Calculated properties

Ga4Se3S in No. 186 by r2SCAN+rVV10 shifted to the HSE06 gap -> calculated energy difference ΔE (absorption onset minus band gap) 0.23 eV, absorption threshold for vertical transitions at α = 10 μm⁻¹ 3.67 eV, linear absorption coefficient (direct transitions, 589 nm) 0.76 per μm, maximum theoretical PV efficiency for a 0.5-micrometer-thick absorber (direct absorption only) 15.9 %
SbSe2 in No. 12 by r2SCAN+rVV10 shifted to the HSE06 gap -> calculated energy difference ΔE (absorption onset minus band gap) 0.11 eV, absorption threshold for vertical transitions at α = 10 μm⁻¹ 1.79 eV, linear absorption coefficient (direct transitions, 589 nm) 25 per μm, maximum theoretical PV efficiency for a 0.5-micrometer-thick absorber (direct absorption only) 28.9 %